Simulation summary

1. Zn3STe2 (C222), point defect Ag_Zn (next to 4 Te), sublattice concentration 1/12: DFT-r2SCAN energy of substitution 1.2 eV
2. bcc vanadium metal, point defect Sb_V, sublattice concentration 1/32: optB88-vdW (remark: doubtful: it includes the strain energy of another functional's geometry) energy of substitution -0.4 eV
3. Ga7P5Sb2 (Cm), point defect Zn_Ga (site 3 of 7), sublattice concentration 1/21: DFT-PBEsol energy of substitution -0.1 eV
4. Sr3V2O8 (R-3m), Na substituting for V, 1 in 4: DFT-r2SCAN (remark: doubtful: two programs disagree under PBEsol) energy of substitution 12.9 eV
5. Ni2AgTe3 (P-3m1), I substituting for Te, 1 in 18: r2SCAN+rVV10 (remark: doubtful: it includes the strain energy of another functional's geometry) energy of substitution -0.1 eV
6. OsGa2 (Fddd), Cd substituting for Ga, 1 in 24: DFT-HSE06 energy of substitution 2.4 eV
7. Pd4Zn2GaSn (P4/mmm), Cd substituting for Zn (14-fold site), 1 in 8: DFT-PBEsol energy of substitution 0.1 eV
8. Hf2Zn3Ga (Fmmm), point defect Mg_Zn (site 2 of 2), sublattice concentration 1/18: PET-OMAD-S (machine-learned potential) energy of substitution 0.9 eV